Calculated properties

crystal  space group  case  functional  remark  result
H interstitial in amorphous In-Hf-Zn-O (In:Hf:Zn = 3:1:2)  -  Δμ = 0 relative to ½H2, EF = CBM, sample 5 with 145 atoms  HSE06 (relaxed in HSE06)  a learned potential made the glass; the activation energy is too high, to judge by measurements on In-Ga-Zn oxides  sum of the lowest formation energy and the long-range migration barrier, charge +1 0.58 eV
zinc at the coincidence-lattice interface of rhodium (111) with the nitrogen-terminated (111) face of TiN  -  1.00 nm² of interface per solute atom, surface cell ratio 16:13, relative rotation 13.9°, residual TiN strain -0.4% / -0.4%  GGA-PBEsol  the same calculation in r2SCAN missed its lab check; an idealized interface, with no sites tried inside the TiN  change in ideal work of separation per segregant atom, Rice-Wang thermodynamic model, segregant on the Rh fracture surface (negative if embrittling) -0.30 eV
Ru2Al3 intermetallic  #139  isolated [110] nanowire with a diameter of 1.09 nm, made, 30-atom Al18Ru12 repeat unit, axial transport at 300 K  RPBE on rescaled r2SCAN geometries  not checked against measurements; functionals differ widely on its moments; its moments gain little, and may vanish with more k-points  conductance in the ballistic limit (Fermi energy shifted by -0.2 eV) 4.65 G₀; conductance in the ballistic limit (Fermi energy shifted by -0.1 eV) 4.06 G₀; conductance in the ballistic limit (Fermi energy shifted by +0.1 eV) 4.64 G₀; conductance in the ballistic limit (Fermi energy shifted by +0.2 eV) 5.71 G₀
aqueous-phase [Pt(NH3)2(OH)4]  -  octahedral coordination, spin singlet  ωB97M-V/SMD//B3LYP-D4 with no outer waters  -  Wiberg bond index between Pt and coordinated ammonia 0.41; WBI_min(Pt–OH) 0.46; largest Pt–O(hydroxo) Wiberg bond index 0.49
SiO2/Si0.75Ge0.25(110) interface with the Si0.75Ge0.25 strained to Si  -  Si dangling bond (backed by three Si, a centre of the Pb family) near the interface, 0.9 Å into the Si0.75Ge0.25 from interface 1, total charge -1, reaction: Si-H + H in a bond of the channel → bare Si + H2  r2SCAN meta-GGA  one path at one site in one model; the bonds that change differ from those named; the same calculation in HSE06 missed its lab check  energy barrier from the initial state to the transition state 0.67 eV; reverse barrier 0.88 eV; ΔE = E_final − E_initial -0.21 eV
interstitial O near the interface of HfO2 on GaN(0001)  -  5.4 Å into the GaN from interface 2, the N face, (000-1), of GaN against HfO2, bonded to 4 Ga at charge +2, bonded to 2 Ga + 1 N at charge 0  HSE06 hybrid DFT  one site in one model; includes a wider rearrangement of the stack; the defect moves or rebonds away from this site; this method missed its lab check; includes rebonding  configuration-coordinate difference ΔQ between the +2 and 0 charge states 20.2 amu^½ Å
(10-10) surface of β-Si3N4 with NH2 and NH coverages of 4.5 and 4.5 nm⁻²  -  O atom (in C5H7O2, which has no bond to the surface; bonded to C; accepting 3 H bonds from N; one of 2 alike) of reacted acetylacetone (enol) (split into C5H7O2 (with no bond to the surface) and H (on N)), areal coverage of 0.76 per square nanometer  r2SCAN ΔSCF on r2SCAN+rVV10 geometries  its lab check passed, but had no case like this; other products may be lower  EB(O 1s) (adsorbate-free surface E_vac = 0, calibrated to one experimental line) 534.88 eV
monoclinic HfO2(001) film on an amorphous SiO2 substrate  -  Hf atom (bonded to 6 O at 2.02 to 2.64 Å and 1 Si at 2.69 Å; 1.9 Å from the defect's centre; 1.1 Å into the monoclinic HfO2 from the interface) at an O vacancy (charge -1; spin moment 1 μB; 0.6 Å into the amorphous SiO2 from the interface) in a stack  PBEsol ΔSCF on HSE06 geometries  atoms' shifts narrowly missed their lab check; one small model of the interface; the mean of any spin-split line; the frozen core made Hf's shifts 21% too large in test molecules  XPS binding-energy shift of Hf 4f from the same atom's defect-free value -1.56 eV
amorphous SiO2 with one OH group per six Si atoms (Si36O75H6 model)  -  reaction Si-O + HBr → Si-Br + H-O of one molecule with one Si-O bond, attack on Si bonded to 4 O, cleaving one 1.61 Å bond to O that bridges 2 Si at 141°, site chosen for low product energy  r2SCAN on r2SCAN+rVV10 geometries  barely checked against measurements; the glass is a bond-switching model; probably about 0.2 eV too low, to judge by coupled cluster on molecules  ETS (vs. free gas + empty glass) 1.37 eV; energy barrier relative to the most stable pre-reaction complex at the bond 1.20 eV
Co  P63/mmc  in tension along [2-1-13], other stresses relaxed  r2SCAN meta-GGA  the same calculation in PBEsol missed its lab check; this functional wrongly puts hcp cobalt above fcc, which may make its peak early; in PBEsol an instability sets in before the peak  theoretical tensile strength, taken at the first true-stress peak 12.1 GPa
amorphous In-Ga-O with In:Ga = 1:2  -  Ga atom (bonded to 4 O; to 5 O without the defect; 2.81 Å from the defect) at interstitial H (charge -1; as a hydroxyl; nearest metals Ga at 2.4 Å, In at 2.7 Å, Ga at 2.8 Å, Ga at 3.1 Å and Ga at 3.2 Å)  HSE06 on r2SCAN geometries  such values missed their lab check; a learned potential made the glass; metals trap two of the electrons, and in HSE06 such forms are almost never as stable as charge +1; includes a lasting rearrangement of the glass  ⁷¹Ga NMR quadrupolar coupling parameter C_Q 14.2 MHz
OsAl intermetallic  #221  freestanding (110) thin film (t = 2.33 nm), number of atomic layers N = 11  RPBE on rescaled r2SCAN geometries  -  electronic density of states at the Fermi energy, N(EF) 0.800 states/(eV atom)
Ar solute at the Σ13 (320)/[001] symmetrical tilt grain boundary of fcc Cu  -  1 solute atom per 0.69 nm²  GGA-PBEsol  only its sign in r2SCAN was checked against measurements  change in Griffith work of interfacial separation per solute atom (Rice-Wang, negative if embrittling), solute at the energetically preferred site on either fracture surface -4.37 eV
3C-carborundum  #216  H_i center, spin-polarized, total moment 1 μB at charge state 0 and 0 μB at charge state -1, not the lowest-energy structure but a metastable one at charge state 0  r2SCAN meta-GGA  one charge is never the lowest (negative U); from an extrapolated curve; such barriers missed their lab check, and real ones can be far lower  classical barrier to hole trapping by the defect in charge state -1, from configuration-coordinate curves 0.03 eV
amorphous In-Zn-O with In:Zn = 1:5  -  H on metal at an O vacancy holding one H (charge -1; with two electrons trapped on metals)  LAK on r2SCAN geometries  such values missed their lab check, which had only other elements; a learned potential made the glass; most sites may ionize in a larger cell; some sites include a lasting rearrangement of the glass; most sites are probably less stable than at charge +1  magnitude of the ²H NQCC C_Q, 19-site average 0.057 MHz; ²H nuclear quadrupole coupling constant C_Q (absolute value, minimum over 19 sites) 0.032 MHz; unsigned quadrupolar coupling C_Q of the ²H nucleus, greatest value among 19 sites 0.090 MHz; 1σ dispersion in the magnitude of C_Q (e²qQ/h) for ²H over 19 sites 0.018 MHz; mean magnitude of the nuclear quadrupole coupling constant C_Q of ²H over the 7 sites bonded to 2 Zn 0.069 MHz; mean magnitude of the nuclear quadrupole coupling constant C_Q of ²H over the 7 sites bonded to 3 Zn 0.051 MHz
clean TiN(100)  -  surface N atom (bonded to 5 Ti, and to Mo of the adsorbate; level with the adsorbate-free surface's top heavy atom) beside intact adsorbed MoOCl4, areal coverage of 0.86 per square nanometer  r2SCAN on r2SCAN+rVV10 geometries  partly dissociated, with a bond stretched by over 18%; may be in another magnetic state  Bader charge on N in the ground state -1.78 e
zinc-blende gallium(III) arsenide  -  Se_As–v_As, net magnetization 1 μB (q = +1), 0 μB (q = 0)  DD-r2SCAN  one charge is never the lowest (negative U)  configuration-coordinate difference ΔQ between the q = +1 and q = 0 equilibrium geometries 10.93 amu^½ Å; largest atom displacement on changing charge state, +1/0 0.89 Å
the reactant complex of the gas-phase ligand exchange Zr(N(CH3)2)4 + SiH2Cl2 → Zr(N(CH3)2)3Cl + SiH2ClN(CH3)2  -  singlet  PBE0-D3(BJ)//ωB97X-D3(BJ)  not checked against measurements  enthalpy relative to the separated reactants at 298 K -47.2 kJ/mol
clean Ge(001)-2x1  -  reaction H2Se(g) → SeH* + H* (dissociative adsorption) at neighbouring atoms of two dimers in one row (bare Ge and bare Ge), surface cell area 2.56 nm²  r2SCAN+rVV10  this method missed its lab check on barriers  forward reaction barrier from the adsorbed state 0.07 eV; ΔETS with reactants at infinite separation as reference -0.80 eV; reverse barrier 0.92 eV
CoCp(CO)2 adsorbed on a free monolayer of MoS2, with one top S in 16 missing  -  coverage 0.72 per nm², reacted: split into CoC6H5O (unbound) and CO (on Mo), 1 Co-C bond opened and 1 Co-O bond formed  HSE06-D3//r2SCAN+rVV10  not checked against measurements; other products may be lower  E_ads for reactive adsorption from the gas phase (negative if exothermic) -1.49 eV
nitrogen in-diffusion at the stepped Ru(10-15) surface  -  most weakly bound N adatom at a coverage of 9.9 atoms/nm² (10 per cell), the rest remaining adsorbed, from its most stable surface site to its most stable subsurface site within 2.15 Å of the surface  rev-vdW-DF2  not checked against measurements; metastable, as a structure with two adatoms bonded lies lower; rough, as the saddle is mainly a motion of other atoms; the saddle leads to a state with another adatom moved  shift in activation energy due to zero-point vibrations -0.02 eV; kinetic prefactor (300 °C) 7.5e+12 s⁻¹
zinc-blende aluminium arsenide  #216  O_As–v_Al, charge 0, C3v symmetry, local vibrational mode: the 3rd highest of 5, mostly of atoms other than the defect's O, 2-fold degenerate, in a phonon gap  RPBE at r2SCAN's lattice  its lab check passed, but had no case like this; the ground state's spin is unsure  harmonic frequency calculated in the 64-atom host supercell with one k-point 314 cm⁻¹
vapor-phase conversion of TiH3F and BH3 into TiH4 and BH2F by exchange of ligands  -  -  collision-limit rate theory on PBE0-D3(BJ)//ωB97X-D3(BJ)  not checked against measurements; no saddle was found, and the real rate may be far lower; the pair may be trapped as a complex  log10 of an upper bound on the high-pressure-limit rate coefficient in cm³ molecule⁻¹ s⁻¹ at 100 °C -22.7; log10 of an upper bound on the high-pressure-limit rate coefficient in cm³ molecule⁻¹ s⁻¹ at 200 °C -19.8; log10 of an upper bound on the high-pressure-limit rate coefficient in cm³ molecule⁻¹ s⁻¹ at 300 °C -18.0; log10 of an upper bound on the high-pressure-limit rate coefficient in cm³ molecule⁻¹ s⁻¹ at 400 °C -16.6
monoclinic gallia  -  Br_O center, charge +2, spin 1/2, on the O site with 3 Ga at a mean 1.91 Å, about C1 symmetry, nucleus: Ga with 5 O at 1.90 to 2.05 Å and 1 Br at 2.64 Å, 4.91 Å from the atom with the most spin  HSE06 hybrid DFT  this charge is never the stable one  ⁶⁹Ga quadrupole coupling constant 16.9 MHz; asymmetry parameter of the electric-field-gradient (EFG) tensor 0.62; atomic spin population (Voronoi partitioning) 0.013 electrons; s contribution to the site's PAW-sphere spin magnetisation -0.001 electrons; p-orbital spin population in the atom's PAW sphere 0.002 electrons; d contribution to the site's PAW-sphere spin magnetisation 0.005 electrons
titanium disilicide  #63  Zn impurity, chemical potentials bounded by the elemental phases or spontaneous vacancy formation, competing compounds not considered  PBEsol on r2SCAN geometries  not checked against measurements  activation energy for interstitial diffusion at equilibrium under Ti-rich conditions, referenced to the most stable site 6.00 eV; activation energy for interstitial diffusion at equilibrium under Si-rich conditions, referenced to the most stable site 4.99 eV
aqueous equilibrium [Zn(C10H12N2O8)]²⁻ + H2O ⇌ [Zn(C10H12N2O8)(OH)]³⁻ + H⁺  -  ligand, in any protonation state: ethylenediaminetetraacetate  LC-ωPBE-D3(BJ)/SMD//B3LYP-D4 with no outer waters and a literature proton hydration energy  the same calculation in ωB97M-V/SMD missed its lab check; the method's mean absolute error on like measurements is 4.1 log units  ionisation constant pKa at 25 °C 22.1
diffusion of the interstitial H along the Σ7 (321)[-111] symmetric tilt grain boundary in CsCl-type NiAl  -  -  GGA-PBEsol  not checked against measurements  [-111] migration barrier 0.40 eV; [1-45] migration barrier 0.78 eV; excess migration barrier over bulk for the easiest direction -0.16 eV; migration barrier in the easiest direction minus the bulk's, plus the segregation energy -0.67 eV
wurtzite ZnO  P63mc  As on O's site, net spin 0 μB at charge +5 and 1 μB at charge +4, in a metastable form at charge +5  HISS  it has rearranged away from the named sites; one charge is never the lowest (negative U); the same atoms are lower as another defect; an unsure charge correction; one vibration describes it poorly; from an extrapolated curve; such values missed their lab check  HR factor, q = +4, starting at the q = +5 geometry 110
zinc blende Al0.67Sc0.33N with C on 2.08% of the anion sites and O on 2.08% of the anion sites  -  unstressed, disorder represented by a single Al32Sc16CN46O quasirandom cell  r2SCAN+rVV10  -  effective number of nearest neighbors of O 3.7; average bond length lav of O 1.979 Å; effective number of nearest neighbors of C 4.0; average bond length lav of C 1.957 Å
gaseous WPhF5  -  name: pentafluoro(phenyl)tungsten  G0W0@ωB97X-D3(BJ)//ωB97X-D3(BJ)  not checked against measurements  negative of the energy of occupied level 1 relative to vacuum, counted from the highest, degenerate levels grouped 9.8 eV; negative of the energy of occupied level 2 relative to vacuum, counted from the highest, degenerate levels grouped 9.8 eV; negative of the energy of occupied level 3 relative to vacuum, counted from the highest, degenerate levels grouped 11.3 eV; negative of the energy of occupied level 4 relative to vacuum, counted from the highest, degenerate levels grouped 12.8 eV; negative of the energy of occupied level 5 relative to vacuum, counted from the highest, degenerate levels grouped 13.2 eV; negative of the energy of occupied level 6 relative to vacuum, counted from the highest, degenerate levels grouped 13.8 eV
c-elemental silicon  -  Ge_Si–N_Si, net magnetization 1 μB (q = 0), 0 μB (q = -1)  HISS + one-dimensional multiphonon theory with HSE06 coupling  such values missed their lab check badly, and real capture can be far faster  direct multiphonon electron capture cross-section at 300 K, charge state 0 4.5e-14 cm²
*CH3OH → *CH3 + *OH on the Si-terminated (110) facet of Mo5Si3  -  -  rev-vdW-DF2  a structure isn't fully relaxed  breaking C-O bond distance at the TS 2.30 Å; ν_imag of the transition state (magnitude, slab frozen) 222 cm⁻¹; q_Bader(ads) at the TS -0.46 e; E_ZPE(TS) − E_ZPE(IS) -0.17 eV